First-principles data

H grain-boundary diffusion in the (10$\bar{1}$3)[1$\bar{2}$10] symmetric tilt GB of HCP Ru by GGA-PBEsol (remark: the same calculation in r2SCAN missed its lab check) → E(substitutional H) − E(most stable H state there) 1.97 eV, interstitial H energy relative to the most stable H site there 0.00 eV